First-principles data

* C₅HfNb₂Ta₂ (R3̄m, no. 166): HSE06 electronic density of states near the Fermi level (within about 0.4 eV) 0.241 states/eV per atom
* TeV₃ (Pm3̄n, no. 223), Fe substituting for vanadium, 1 in every 24 substituted: r²SCAN+rVV10 electronic density of states near the Fermi level (within about 0.4 eV) 0.650 states/eV per atom, degree of spin polarisation around EF 3.74 %, M_tot per cell 2.334 μB, largest atomic spin magnetic moment 2.508 μB
* BaIrGe3 (I4mm), Si substituting for Ge (4-fold site), 1 in 15: r2SCAN electronic density of states near the Fermi level (within about 0.4 eV) 0.379 states/eV per atom
* Ta3ZnC2 (P63/mmc), N substituting for C, 1 in 16: r2SCAN electronic density of states near the Fermi level (within about 0.4 eV) 0.386 states/eV per atom
* Cr₃N₄Nb₄W (P4mm, no. 99): HSE06 electronic density of states near the Fermi level (within about 0.4 eV) 0.276 states/eV per atom
* C₅Ge₂Si₃, atomically thin sheet: LDA electronic density of states near the Fermi level (within about 0.4 eV) 0.119 states/eV per atom
* Mo₂S₈TiW (Pmm2, no. 25), neutral missing Mo atom (site 1 of 2), 24-atom supercell: r²SCAN+D3(BJ) electronic density of states near the Fermi level (within about 0.4 eV) 0.557 states/eV per atom
* Al₃In₂PdY₃ (P31m, no. 157), neutral Pd antisite on the Y site, 27-atom supercell: AM05 electronic density of states near the Fermi level (within about 0.4 eV) 0.448 states/eV per atom